At the DFT-r2SCAN level, Ca3Tl2Pb (Cmmm, no. 65) shows a cell volume per atom of 29 Å3/atom. According to DFT-r2SCAN, Pd2PtSn (F-43m, no. 216) has a cell volume per atom of 16 Å3/atom. According to DFT-r2SCAN, Ni3Zn2Ga (P4/mmm, no. 123) has a cell volume per atom of 12 Å3/atom. At the r2SCAN+U level, TlCr(PO4)2 (R-3, no. 148) shows a cell volume per atom of 12 Å3/atom. At the DFT-r2SCAN level, CaAgMgF6 (P4_2nm, no. 102) shows a cell volume per atom of 14 Å3/atom. At the DFT-r2SCAN level, Gd2Zr2O5Se2 (I4/mmm, no. 139) shows a cell volume per atom of 18 Å3/atom. According to DFT-r2SCAN, Y2V2Fe15 (R-3m, no. 166) has a cell volume per atom of 14 Å3/atom. According to DFT-r2SCAN, SrScIn4O8 (R3m, no. 160) has a cell volume per atom of 15 Å3/atom. According to r2SCAN+rVV10, TlAg2AsCl6 (R3) has a cell volume per atom of 26 Å3/atom. At the r2SCAN+rVV10 level, Na3Pu2Cl8 (C2/m, no. 12) shows a cell volume per atom of 27 Å3/atom. According to DFT-r2SCAN, Er3Pd7P4 (C2/m) has a cell volume per atom of 16 Å3/atom. At the DFT-r2SCAN level, Y7Co4InGe12 (P4/m) shows a cell volume per atom of 19 Å3/atom. At the DFT-r2SCAN level, Sr2AgGa7 (P-4m2, no. 115) shows a cell volume per atom of 21 Å3/atom. At the r2SCAN+U level, Sr4LaMn5O15 (P-1, no. 2) shows a cell volume per atom of 11 Å3/atom. According to r2SCAN+U, Rb3SrCe2O6 (C2/m, no. 12) has a cell volume per atom of 19 Å3/atom. According to DFT-r2SCAN, VPtGa (Cmmm) has a cell volume per atom of 14 Å3/atom.